Computed values

PBEsol on HSE06 geometries predicts that an Al_{Hf}-Ti_{Hf} pair in HfO₂ (Pca2₁, No. 29) (charge 0, spin 1/2, about C1 symmetry, nucleus: Hf with 7 O at 2.06 to 2.32 Å, 3.54 Å from the atom with the most spin) (remark: a lower, rearranged state exists; the electron may be partly the host's own) has a Voronoi spin population of the atom of 0.000 electrons.